DFT results

Calculations on rutile-type TiO2 with 2 substitutional Al on the Ti sublattice and 1 vacancy on the O sublattice per 8-formula-unit cell (lowest arrangement found, (101) film strained 50% of the way to the lattice of MoO2, space group P1) with r2SCAN+rVV10 (remark: not checked against measurements) yield an energy of the strained cell relative to the stress-free cell of 37.7 meV per formula unit, a mean in-plane stress σ∥ (tension positive) of 7.3 GPa, an in-plane strain imposed via the basal lattice parameter (positive = tensile) of 3.47 % and an in-plane strain ε∥ applied via c (> 0 for tension) of -2.93 %.

Calculations on rutile-type TiO2 with 2 substitutional Ga on the Ti sublattice and 1 vacancy on the O sublattice per 8-formula-unit cell (lowest arrangement found, (110) film clamped to the lattice of SnO2, space group P1) with r2SCAN+rVV10 (remark: not checked against measurements; for one orientation of the dopants) yield an energy of the strained cell relative to the stress-free cell of 209.2 meV per formula unit, a mean in-plane stress σ∥ (tension positive) of 13.3 GPa, an in-plane strain imposed via the basal lattice parameter (positive = tensile) of 3.64 % and an in-plane strain ε∥ applied via c (> 0 for tension) of 7.64 %.

Calculations on SrTiO3 (perovskite, 4 f.u. cell, 1 Hf in place of Ti) ((001) film at -1% biaxial strain, space group P1) with LDA (remark: not checked against measurements; functionals give different space groups; for one orientation of the dopants) yield an energy of the strained cell relative to the stress-free cell of 1.5 meV per formula unit and a mean in-plane stress σ∥ (tension positive) of -1.2 GPa.

Calculations on TiO2 with a rutile-type crystal structure ((100) film strained 25% of the way to the lattice of RhO2, space group Pnn2) with PBEsol (remark: not checked against measurements) yield an energy of the strained cell relative to the stress-free cell of 5.2 meV per formula unit, a mean in-plane stress σ∥ (tension positive) of 1.7 GPa, an in-plane strain imposed via the basal lattice parameter (positive = tensile) of -0.68 % and an in-plane strain ε∥ applied via c (> 0 for tension) of 1.19 %.

Calculations on Al-substituted rutile TiO2 with interstitial hydrogen (8-f.u. supercell, 1 Al_Ti, 1 H_i) (lowest arrangement found, (101) film clamped to the lattice of SnO2, space group P1) with LDA (remark: not checked against measurements; for one orientation of the dopants) yield an energy of the strained cell relative to the stress-free cell of 140.6 meV per formula unit, a mean in-plane stress σ∥ (tension positive) of 12.3 GPa, an in-plane strain imposed via the basal lattice parameter (positive = tensile) of 4.09 % and an in-plane strain ε∥ applied via c (> 0 for tension) of 9.56 %.

With r2SCAN+rVV10, we obtain for TiO2 (structure type: anatase) ((112) film at +2% biaxial strain, space group C2/c) (remark: not checked against measurements) an energy of the strained cell relative to the stress-free cell of 20.4 meV per formula unit and a mean in-plane stress σ∥ (tension positive) of 4.7 GPa.

With PBEsol, we obtain for Ruddlesden-Popper Sr3Zr2O7 ((001) film at -2% biaxial strain, space group Cmc21) (remark: not checked against measurements) an energy of the strained cell relative to the stress-free cell of 87.6 meV per formula unit and a mean in-plane stress σ∥ (tension positive) of -3.9 GPa.

With r2SCAN+rVV10, we obtain for NaTaO3 perovskite ((001) film at +3% biaxial strain, space group Cc) (remark: not checked against measurements) an energy of the strained cell relative to the stress-free cell of 99.9 meV per formula unit and a mean in-plane stress σ∥ (tension positive) of 7.3 GPa.

With LDA, we obtain for rutile-type TiO2 with 2 substitutional Al on the Ti sublattice and 1 vacancy on the O sublattice per 8-formula-unit cell (lowest arrangement found, (100) film at +2% biaxial strain, space group P1) (remark: not checked against measurements) an energy of the strained cell relative to the stress-free cell of 21.8 meV per formula unit and a mean in-plane stress σ∥ (tension positive) of 5.8 GPa.

Calculations on TiO2 with a rutile-type crystal structure ((110) film clamped to the lattice of RuO2, space group Cmm2) with r2SCAN+rVV10 (remark: not checked against measurements) yield an energy of the strained cell relative to the stress-free cell of 90.6 meV per formula unit, a mean in-plane stress σ∥ (tension positive) of 4.1 GPa, an in-plane strain imposed via the basal lattice parameter (positive = tensile) of -2.57 % and an in-plane strain ε∥ applied via c (> 0 for tension) of 5.26 %.

Calculations on TiO2 with a rutile-type crystal structure ((111) film strained 25% of the way to the lattice of SnO2, space group C2) with PBEsol (remark: not checked against measurements; its symmetry isn't settled) yield an energy of the strained cell relative to the stress-free cell of 11.4 meV per formula unit, a mean in-plane stress σ∥ (tension positive) of 4.3 GPa, an in-plane strain imposed via the basal lattice parameter (positive = tensile) of 0.96 % and an in-plane strain ε∥ applied via c (> 0 for tension) of 2.32 %.

With LDA, we obtain for rutile TiO2 with 1 Al for Ti and 1 Ta for Ti in 8 formula units (lowest arrangement found, (110) film clamped to the lattice of MoO2, space group Cm) (remark: not checked against measurements; for one orientation of the dopants) an energy of the strained cell relative to the stress-free cell of 180.8 meV per formula unit, a mean in-plane stress σ∥ (tension positive) of -7.8 GPa, an in-plane strain imposed via the basal lattice parameter (positive = tensile) of 5.79 % and an in-plane strain ε∥ applied via c (> 0 for tension) of -5.83 %.